Calculated properties

At the r2SCAN meta-GGA level, CuCrTiS4 (space group Imma) shows a formation energy of -1.2 eV atom⁻¹.